{"compound": "pair of bare W(110) and, as its reference, amorphous SiO2 with 4.1 OH/nm²", "system": "initial uptake of tris(dimethylamino)silane after the inhibitor (dimethylamino)trimethylsilane (100 Pa; a layer with a one-molecule gap in each cell wherever it stays), gas-phase precursor at a pressure of 10 Pa", "method": "transition-state theory on r²SCAN+rVV10 (no better than guessing on published processes)", "remark": "this method missed its lab check on sticking probabilities; first steps on ideal surfaces, not a film's selectivity; one patch of a glass that a learned potential made; the slab has a lower form; this approach missed its lab check on selectivity; uptake on SiO2 is rough; uptake on W(110) is rough", "log10 of the uptake selectivity for W(110) over SiO2 (ratio of rates) at 150 °C": 11.1, "log10 of the uptake selectivity for W(110) over SiO2 (ratio of rates) at 250 °C": 10.4}